First-principles data

formula  case  theory  remark  minor principal strain imposed on the electrode to fit the film (positive in tension) [%]  maximum principal strain of the electrode matched to the film (tensile positive) [%]
metal–ferroelectric–metal stack (P4mm PbTiO$_3$ (001) film, TiN (001) electrodes, short-circuited)  17 cation planes thick, ending in TiO2, rock-salt TiN strained to fit the film, abrupt single-domain model  r2SCAN+rVV10  not checked against measurements  -8.1  -8.1
wurtzite AlN(0001) thin-film capacitor with its top and bottom W(110) electrodes shorted together  t$_{FE}$ = 6 cation layers, W (bcc) strained to the FE, abrupt interfaces, single domain  r2SCAN+rVV10  not checked against measurements  -1.7  0.4
a shorted capacitor of tetragonal (P4mm) PbTiO3 (001) between SrO-ended SrRuO3(001) electrodes  17 cation planes thick, ending in TiO2, cubic perovskite SrRuO3 strained to fit the film, abrupt single-domain model  r2SCAN+rVV10  not checked against measurements  -1.0  -1.0
Pca2_1 Hf$_{0.5}$Zr$_{0.5}$O$_2$(001) ferroelectric capacitor with Mo(001) electrodes under short-circuit boundary conditions  8 cation monolayers, no alloy disorder, single-domain state, abrupt contacts to bcc Mo strained onto the film, P defined relative to centrosymmetric cubic fluorite  r2SCAN+rVV10  not checked against measurements  1.4  5.6
a shorted capacitor of wurtzite Zn0.67Mg0.33O (0001) between Pt(111) electrodes  8 cation planes thick, ordered alloy with zigzag chains of the rarer cation, fcc Pt strained to fit the film, abrupt single-domain model  r2SCAN+rVV10  not checked against measurements  0.8  0.8
a shorted capacitor of monoclinic (P21/c) ZrO2 (001) between Mo(110) electrodes  8 cation planes thick, clamped to the polar phase's lattice, twofold axis a along the polar phase's long axis, bcc Mo strained to fit the film, abrupt single-domain model  r2SCAN+rVV10  not checked against measurements  1.2  3.0
shorted MFM capacitor with a Pca21 ZrO$_2$(001) ferroelectric layer and LaNiO$_3$(001) electrodes (LaO termination)  8 cation planes thick, cubic perovskite LaNiO3 strained to fit the film, abrupt single-domain model, polarization counted from cubic fluorite  r2SCAN+rVV10  not checked against measurements  -5.7  -1.8
a shorted capacitor of wurtzite GaN (0001) between Al(111) electrodes  8 cation planes thick, fcc Al strained to fit the film, single domain  r2SCAN+rVV10  not checked against measurements  -2.2  -2.2
wurtzite Al$_{0.67}$Sc$_{0.33}$N(0001) thin-film capacitor with its top and bottom Rh(111) electrodes shorted together  MFM stack with abrupt interfaces, single-domain FE of 8 cation layers, lower-fraction cation in ordered zigzag chains, FCC rhodium strained to the FE lattice  r2SCAN+rVV10  not checked against measurements  0.9  1.4
short-circuited CoSi$_2$(001)/ZrO$_2$(100)/CoSi$_2$(001) heterostructure with Si-terminated CoSi$_2$ and with ZrO$_2$ in the tetragonal P42/nmc phase  8 cation planes thick, clamped to the polar phase's lattice, pseudocubic indices, fourfold axis in the plane along the polar phase's long axis, fluorite-type CoSi2 strained to fit the film, abrupt single-domain model  r2SCAN+rVV10  not checked against measurements  -4.7  -0.7
wurtzite AlN (0001) film sandwiched between short-circuited NiO$_2$-terminated LaNiO$_3$(001) electrodes  8 cation planes thick, cubic perovskite LaNiO3 strained to fit the film, single domain  r2SCAN+rVV10  not checked against measurements  -3.7  0.1
capacitor at V = 0 (film: wurtzite AlN (0001), both electrodes: TiN (111) with Ti termination)  single-domain film of 10 cation layers, sharp interfaces, rocksalt TiN electrodes strained to the film lattice  r2SCAN+rVV10  not checked against measurements  3.9  3.9
wurtzite Al$_{0.67}$Sc$_{0.33}$N(0001) thin-film capacitor with its top and bottom Mo(110) electrodes shorted together  6-cation-layer monodomain film, minority cations ordered in zigzag chains, sharp interfaces, bcc Mo electrodes strained to the film lattice  r2SCAN+rVV10  not checked against measurements  -4.3  3.6
T-phase (P4mm) BaTiO$_3$ (001) layer between two grounded Pt (001) contacts  9 cation planes thick, ending in TiO2, fcc Pt strained to fit the film, abrupt single-domain model  r2SCAN+rVV10  not checked against measurements  0.8  0.8
a shorted capacitor of wurtzite AlN (0001) between IrO2-ended SrIrO3(001) electrodes  8 cation planes thick, cubic perovskite SrIrO3 strained to fit the film, single domain  r2SCAN+rVV10  not checked against measurements  -4.1  -0.3
shorted capacitor of monoclinic (P21/c) HfO2 (001) between Ti-ended TiN(111) electrodes  8 cation planes thick, clamped to the polar phase's lattice, twofold axis a along the polar phase's long axis, rock-salt TiN strained to fit the film, abrupt single-domain model  r2SCAN+rVV10  not checked against measurements  0.7  1.0
wurtzite Al$_{0.75}$Sc$_{0.25}$N(0001) sandwiched between short-circuited Ti-terminated TiB$_2$(0001) electrodes  8 cation monolayers, alloy ordered with zigzag chains of the minor cation, misfit taken up by straining the AlB$_2$-type TiB$_2$, atomically abrupt interfaces, no domain walls  r2SCAN+rVV10  not checked against measurements  6.1  6.8
a shorted capacitor of polar (Pca21) Hf0.5Zr0.5O2 (001) between W(001) electrodes  8 cation planes thick, ordered alloy, bcc W strained to fit the film, abrupt single-domain model, polarization counted from cubic fluorite  r2SCAN+rVV10  not checked against measurements  1.0  5.2